Calculated properties

Task: estimate the PBEsol on HSE06 geometries result for the vacancy-Hf pair (Va$_\text{O}$–Hf$_\text{Al}$) in alpha-Al$_{2}$O$_{3}$ (R-3c, #167) (charge -2, spin 1/2, about C1 symmetry, nucleus: Al with 5 O at 1.85 to 2.13 Å, 2.59 Å from the atom with the most spin).
Answer: ²⁷Al quadrupolar coupling constant -15.2 MHz and net spin within the atom's Voronoi cell 0.064 electrons

Q: What does DD-PBE0 on HSE06 geometries give for Na on Al's site in wurtzite AlN (P63mc) (charge +1, spin 3/2, about C3v symmetry, nucleus: Al with 4 N at 1.86 to 1.90 Å, 3.22 Å from the atom with the most spin, mean of 3 alike)?
A: The ²⁷Al quadrupolar coupling constant is -2.87 MHz and the net spin within the atom's Voronoi cell is -0.003 electrons.